triclinic KP2O5F in P1, no. 1 was studied in DFT-r2SCAN, where its density equals 2.11 g/cm³, its energy above competing phases equals 2 meV/atom and its cohesive energy equals 4.93 eV/atom.
Within DFT-r2SCAN, cubic NbTc2Si in Fm-3m, no. 225 is found to have a net moment of 0.0 μB per atom.
Within DFT-r2SCAN, SrV2O6 in C2/c is found to have a net moment of 0.0 μB per atom.
Experiment gives ZrO2 (P42/nmc) a band gap of 5.8 eV (tetragonal). Within DFT-PBE, tetragonal ZrO2 is found to have a calculated band gap of 4.0 eV.
Within HSEsol, tetragonal Cs2Si2S5 in I-42m, no. 121 is found to have a net moment of 0.0 μB per atom.
Within r2SCAN+U, Li3Cr2O5 in P1 is found to have an energy of formation of -2.3 eV per atom.
Within DFT-r2SCAN, RbK3S2 in P-4m2 is found to have a density of 2.09 g/cm³ and an energy above competing phases of 11 meV/atom.
Within DFT-PBE, monoclinic LiLa2AuO6 in P2_1/c, no. 14 is found to have a density of 7.40 g/cm³, an energy above competing phases of 38 meV/atom and a cohesive energy of 5.26 eV/atom.
Ti2VSb in P42/mmc was studied in DFT-r2SCAN, where its energy of formation equals -0.4 eV per atom.
NiSeO3 in Pnma was studied in DFT-PBE, where its net moment equals 0.0 μB per atom.
hexagonal CaIn2P2 in P6_3/mmc, no. 194 was studied in r2SCAN+rVV10, where its energy of formation equals -0.8 eV per atom.
Within DFT-r2SCAN, orthorhombic Mn3Cr2S8 in Imm2, no. 44 is found to have an energy of formation of -0.9 eV per atom.